1. interstitial O near the interface of HfO2/SiO2 on Si(110), 1.1 Å into the amorphous HfO2 from interface 3, the second interface of SiO2 with HfO2, bonded to 3 Hf + 1 O at charge 0, bonded to 2 Hf at charge -2: HISS (remark: one site in one model; one charge is only metastable; the same calculation in HSE06 missed its lab check) trap energy E$_T$ − E$_V$ for the 0/-1 transition, referenced to the Si valence band -0.32 eV
2. single Si vacancy in the near-interface region of SiO$_2$ on (111)-oriented Si, site with 4 bonded Si neighbours, 1.9 Å into Si from interface 1: HSE06 hybrid DFT (remark: one site in one model; a metastable level; a nearby site is lower; a lower state of another sort isn't counted; the carrier is trapped on other atoms nearby; this method missed its lab check) trap energy E$_T$ − E$_V$ for the -1/-2 transition, referenced to the Si valence band 0.98 eV, depth of the (-1/-2) transition level below the Si conduction band edge 0.15 eV, (-1/-2) charge transition level above the a-SiO$_2$ VBM 4.48 eV, trap level (-1/-2) below E$_C$ of a-SiO$_2$ 2.99 eV